Calculated properties

gaseous HfCl4(PH3), name: tetrachloro(phosphine)hafnium / ωB97X-D3(BJ) / shortest Hf–Cl bond length (central atom to ligand): 2.338 Å / longest Hf–Cl distance from the central atom to a ligand: 2.350 Å / Hf-P internuclear distance: 2.793 Å / θ_min(Cl–Hf–Cl): 100 degrees / largest Cl–Hf–Cl bond angle: 117 degrees / θ_min(Cl–Hf–P): 79 degrees